DFT results

When the (110) surface of Sr2GeO4 (P21/m) (7.9 Å film) is calculated with BEEF-vdW, the calculated direct band gap is 2.210 eV.
When substitutional cobalt on the zinc site (site 2 of 3) in Au1 Sn3 Sr2 Zn4 (C222) (1 in 12) is calculated with DFT (r2SCAN), the substitutional energy is 0.61 eV.
We ran optB86b-vdW on VW2GeSi5 (Fmm2) and found that its electronic density of states near the Fermi level (within about 0.2 eV) is 0.329 states/eV per atom.
We ran DFT (r2SCAN) on the (100) facet of Cl5 Fr2 O1 Ta1 (I4mm) (14.2 Å film) and found that its ionization potential (IP) is 6.99 eV.
When the (100) surface of YTiGe (I4/mmm) (8.0 Å film) is calculated with hybrid DFT (HSE06), the vacuum work function is 3.45 eV.
We ran BEEF-vdW on C6 Nb1 Si3 Ti2 (P3m1) and found that its electronic density of states near the Fermi level (within about 0.4 eV) is 0.262 states/eV per atom.
We ran r2SCAN+rVV10 on the (001) facet of N2 O1 Ta1 Y1 (Pnma) (11.0 Å film) (remark: doubtful: it includes the strain energy of another functional's geometry) and found that its E$_{surf}$ is 2.04 J m-2.
When an ultrathin sheet of As1 P3 (Pm) (1 layer) is calculated with DFT (r2SCAN) (remark: doubtful), the ionization potential (IP) is 6.01 eV.